Calculated properties

1. C on O's site with added F near the interface of amorphous Al2O3 on amorphous InGaZnO4, 1.2 Å into the amorphous InGaZnO4 from interface 1: DFT (r2SCAN) (remark: one site in one model; shallow levels aren't counted; includes a wider rearrangement of the stack; its depth differs with its charge) stable charge state q for any E_F in the a-InGaZnO4 gap 5 e